intermetallic Sr<sub>2</sub>Cu<sub>3</sub>AuAl<sub>4</sub> [P-4m2, tetragonal] by r²SCAN → states at the Fermi level per eV per atom of its element (Sr 4d) 0.57, states at the Fermi level per eV per atom of its element (Cu 3d) 0.097, states at the Fermi level per eV per atom of its element (Au 5d) 0.10, states at the Fermi level per eV per atom of its element (Al 3p) 0.57
strontium iridium boride Sr<sub>3</sub>Ir<sub>8</sub>B<sub>6</sub> [Fmmm, orthorhombic] by r²SCAN → states at the Fermi level per eV per atom of its element (Sr 4d) 0.12, states at the Fermi level per eV per atom of its element (Ir 5d) 0.23, states at the Fermi level per eV per atom of its element (B 2p) 0.13
In8IrO8 [Fm-3m] by r²SCAN → states at the Fermi level per eV per atom of its element (In 5s) 0.25, states at the Fermi level per eV per atom of its element (In 5p) 0.37, states at the Fermi level per eV per atom of its element (Ir 5d) 0.059, states at the Fermi level per eV per atom of its element (O 2p) 0.31
Pd2MnAl [P4/mmm] by r²SCAN → states at the Fermi level per eV per atom of its element (Pd 4d) 0.15, states at the Fermi level per eV per atom of its element (Mn 3d) 0.16, states at the Fermi level per eV per atom of its element (Al 3p) 0.30